Computed values

ZrSnS4, 2D form by rVV10 -> computed band-gap energy 0.25 eV
Li4PbSiP4 (space group No. 38) by DFT-PBEsol -> a 10.49 Å, lattice parameter b 3.246 Å, cell parameter along the c axis 10.82 Å, D_calc 3.488 g cm⁻³, ⟨dNN⟩ 2.407 Å
MoSi (space group No. 65), on the lattice of TiSi by revPBE -> computed band-gap energy 0.00 eV
GaAl4As5 (space group No. 160) by DFT-PBEsol -> ΔHf -0.41 eV/atom